First-principles data

At the HSE06 on r2SCAN geometries level, an O atom (bonded to 3 In and 1 Zn at 2.10 to 2.18 Å) in low-density amorphous InGaZnO4 (5.53 g/cm³) (defect-free, quenched sample 3) (remark: such values missed their lab check; a learned potential made the glass; the sign means little, as η is near 1) shows a quadrupole coupling C_Q of ¹⁷O of -3.33 MHz.